First-principles data

r²SCAN gives CrPd23Sb12Te12 in R3 a theoretical density of 8.92 g cm⁻³, a signed distance to the hull of all other phases (positive above) of 22 meV per atom, a cohesive energy (E_coh) of 3.63 eV/atom and a density of states at the Fermi level of 0.45 per eV per atom.
r²SCAN predicts that monoclinic dysprosium platinum germanide Dy₂Pt₉Ge₃ in C2/c, monoclinic has a theoretical density of 16.31 g cm⁻³, a signed distance to the hull of all other phases (positive above) of 12 meV per atom and a density of states at the Fermi level of 0.33 per eV per atom.
r2SCAN+D4 gives trigonal Bi₂SbSe₃ in P3̄m1, trigonal a theoretical density of 7.20 g cm⁻³ and a density of states at the Fermi level of 0.039 per eV per atom.
r²SCAN gives Zr3C2 in R-3m a theoretical density of 6.29 g cm⁻³, a signed distance to the hull of all other phases (positive above) of 33 meV per atom, a cohesive energy (E_coh) of 7.31 eV/atom and a density of states at the Fermi level of 0.42 per eV per atom.
PBEsol gives hexagonal scandium germanide Sc₅Ge₃ in P6₃/mcm, hexagonal a theoretical density of 4.70 g cm⁻³ and a density of states at the Fermi level of 0.59 per eV per atom.
r²SCAN predicts that monoclinic LiSO₃F in C2/m, monoclinic has a theoretical density of 2.26 g cm⁻³, a signed distance to the hull of all other phases (positive above) of -34 meV per atom and a cohesive energy (E_coh) of 4.22 eV/atom.
r2SCAN+rVV10 gives hexagonal indium gallium selenide InGaSe₃ in P6₁, hexagonal a theoretical density of 5.26 g cm⁻³, a signed distance to the hull of all other phases (positive above) of -10 meV per atom and a cohesive energy (E_coh) of 3.44 eV/atom.
In experiments on Cs2Ga3As5O18 (monoclinic), the density is 4.384 g/cm³ (single crystal, calculated from X-ray cell). r2SCAN+rVV10 predicts that monoclinic Cs₂Ga₃As₅O₁₈ in C2/c, monoclinic (no spin) has a theoretical density of 4.48 g cm⁻³ and a cohesive energy (E_coh) of 4.48 eV/atom.